Calculated properties

According to r2SCAN, cubic europium polonide (EuPo) (#225) has a net magnetic moment of 3.50 μB per atom.

At the LDA level, KNa5O2S (Cm) shows an energy of mixing from K6O2S and Na6O2S in the P-31m structure of -5.717 meV/atom.